Calculated properties

BaSrAuN (space group R3m) | r²SCAN | shear modulus μ 22 GPa | modulus of elasticity in tension 56 GPa
ZrTi2N (space group Cmmm) | r²SCAN | shear modulus μ 96 GPa | modulus of elasticity in tension 238 GPa
MoZn7 (space group Fm-3m) | r²SCAN | shear modulus μ 52 GPa | modulus of elasticity in tension 135 GPa
Ga4SnSb2Se (space group I-42m) | r2SCAN+rVV10 | shear modulus μ 31 GPa | modulus of elasticity in tension 79 GPa
Ti5NbC5 (space group C2/m) | r²SCAN | shear modulus μ 167 GPa | modulus of elasticity in tension 406 GPa
inverse Heusler Fe2CoGe | r²SCAN | shear modulus μ 76 GPa | modulus of elasticity in tension 201 GPa
NiV2O6 (space group P-1) | r2SCAN+U | shear modulus μ 61 GPa | modulus of elasticity in tension 154 GPa
Sr2MgH6 (space group P-3m1) | r²SCAN | shear modulus μ 39 GPa | modulus of elasticity in tension 92 GPa